4H hexagonal perovskite CrBaO$_{3}$
functional: r2SCAN+U
volume per atom: 12.8 Å^3/atom

PuInO$_{4}$ [Cmmm, No. 65]
functional: r2SCAN+U
Pu 5f orbital occupancy per atom: 4.6
normalized first moment of the occupied Pu 5f projected density of states about the VBM: -1.80 eV
O 2p orbital occupancy per atom: 4.7
normalized first moment of the occupied O 2p projected density of states about the VBM: -2.56 eV

Sr2HgIrO6 [R-3]
functional: HSE06
calculated band-gap energy: 1.66 eV

HgP$_{2}$ [P6$_{3}$/mmc, No. 194]
functional: r2SCAN+SOC
spin splitting of the valence band: 0.00 meV
spin-splitting parameter α of the valence band: 0.00 eV Å
spin splitting Δ$_{CB}$: 0.00 meV
conduction-band spin-splitting constant α: 0.00 eV Å

Na2CoH2F8 [C2/m]
functional: r2SCAN+U
magnetization M: 0.08 μB per atom

MgAg6Al5 [Cmmm]
functional: r²SCAN
reflectivity at 450 nm: 69 %
reflectivity at 550 nm: 69 %
reflectivity at 633 nm: 76 %
reflectivity at 650 nm: 76 %

AlPrO$_{3}$ [R$\bar{3}$c, No. 167]
functional: r²SCAN
O quadrupolar coupling magnitude: 1.30 MHz
position of the highest-frequency peak in the oxygen NQR spectrum: 0.377 MHz

AlMnLi$_{2}$O$_{4}$ [P2$_{1}$/c, No. 14]
functional: r2SCAN+U
Al quadrupolar coupling magnitude: 6.31 MHz
position of the highest-frequency peak in the aluminum NQR spectrum: 1.78 MHz

CrNa$_{3}$N$_{3}$ [Cmc2$_{1}$, No. 36]
functional: r²SCAN
hole effective mass along c: 2.0 m_e
b-axis hole effective mass: 2.0 m_e
effective mass of holes in the a direction: 37 m_e

LuCs$_{3}$As$_{2}$ [Ibam, No. 72]
functional: r2SCAN+rVV10
convex hull distance ΔE$_{hull}$: 2 meV per atom
crystal binding energy relative to isolated atoms: 3.05 eV per atom
crystallographic density D$_{x}$: 4.89 g/cc

SiTeS [P2$_{1}$/c, No. 14]
functional: r2SCAN+rVV10
C$_{44}$: 9.8 GPa
C$_{55}$: 13.5 GPa
C$_{66}$: 6.4 GPa
C$_{15}$: 2.7 GPa
C$_{25}$: -5.0 GPa
C$_{35}$: -7.4 GPa

Ag$_{3}$SbBr$_{2}$Cl$_{6}$ [C2/m, No. 12]
functional: r2SCAN+rVV10
b-axis hole effective mass: 1.1 m_e
hole mass 16° off the bc-plane normal: 1.2 m_e
hole mass 16° off the c-axis: 4.9 m_e